Calculated properties

According to DFT (r2SCAN), ZrCaSrTe4 (space group P2/m) has a calculated minimum direct energy gap of 0.75 eV.